{"formula": "gaseous Se(NHMe)2", "case": "name: bis(methylamido)selenium", "xc": "PBE0-D3(BJ)//ωB97X-D3(BJ)", "remark": "not checked against measurements; the ion is at best metastable", "adiabatic electron affinity (anion is a weakly bound complex of fragments) [eV]": -0.23, "E(neutral) − E(anion) at the optimised anion geometry (weakly bound fragments) [eV]": 2.02}
{"formula": "gaseous ZnMe(OH)", "case": "name: hydroxo(methyl)zinc", "xc": "PBE0-D3(BJ)//ωB97X-D3(BJ)", "remark": "not checked against measurements; more diffuse functions might bind the anion more; the ion is at best metastable", "AEA [eV]": -0.12, "anion VDE [eV]": 0.18}
{"formula": "gaseous AsH(SH)", "case": "name: hydrido(sulfanyl)arsenic", "xc": "ωB97M-V//ωB97X-D3(BJ)", "remark": "not checked against measurements", "AEA [eV]": 1.36}
{"formula": "gaseous SiClBr3", "case": "name: tribromochlorosilane", "xc": "r2SCAN-D4//ωB97X-D3(BJ)", "remark": "not checked against measurements", "AEA [eV]": 1.31, "anion VDE [eV]": 2.92}
{"formula": "gaseous GaCl(NH3)", "case": "name: amminechlorogallium", "xc": "PBE0-D3(BJ)//ωB97X-D3(BJ)", "remark": "not checked against measurements; the ion is at best metastable; a dipole-bound anion wouldn't show in this basis", "adiabatic electron affinity (anion is a weakly bound complex of fragments) [eV]": 0.08}
{"formula": "gaseous SiEtF2", "case": "name: ethyldifluorosilicon", "xc": "ωB97M-V//ωB97X-D3(BJ)", "AEA [eV]": 1.72}
{"formula": "gaseous CH2ClCHCl", "xc": "ωB97M-V//ωB97X-D3(BJ)", "remark": "not checked against measurements", "adiabatic electron affinity (anion is a weakly bound complex of fragments) [eV]": 3.11}
{"formula": "gaseous C2F5COF", "case": "name: pentafluoropropionyl fluoride", "xc": "PBE0-D3(BJ)//ωB97X-D3(BJ)", "remark": "this method's mean absolute error is over its lab check's limit", "AEA [eV]": 0.74}